Formula & Space group & Theory & Result \\
\hline
CrTl$_{2}$NaF$_{6}$ & Fm$\bar{3}$m & r²SCAN+U shifted to the HSE06 gap & refractive index at long wavelengths 1.74; electronic permittivity 3.02; refractive index at 589 nm 1.77; Abbe number 41; onset of direct absorption at 1 per μm 5.05 eV; calculated onset above band gap 0.32 eV \\
CuBi$_{2}$CsS$_{4}$ & Cmc2$_{1}$ & HSE06 & calculated band gap 1.27 eV \\